MACE-MPA-0 (machine-learned potential) predicts that ZrCo7Si8 (Pmmm) (remark: doubtful: it relaxed to a cell whose proportions differ from the given one's by over 8%; without LO-TO splitting) has a highest optical phonon frequency at Γ of 458 1/cm.